DFT results

interstitial H in amorphous InGaZnO4 of low density (5.53 g/cm³), charge -1, as a hydroxyl whose O is bonded to Ga at 1.95 Å, Zn at 2.19 Å, In at 2.39 Å, with the next O 2.15 Å from H / DFT (r2SCAN) (remark: a learned potential made the glass; this method's wavenumbers just missed their lab check) / harmonic O-H stretch wavenumber 3629 cm-1 / O-H bond length 0.972 Å / Bader charge of H 0.59 e